Calculated properties

## TiO₂(B) (space group C2/m), (0 0 1) surface, film 6.3 angstroms in thickness
PBEsol results
electron affinity (EA): 4.37 eV
experimental value: TiO2 (phase not stated): electron affinity = 4.2 eV (approximate, solar cell photoanode)

## Sc₂InN₃ (space group Immm), (0 0 1) surface, film 19.2 angstroms in thickness
PBEsol results
electron affinity (EA): 3.32 eV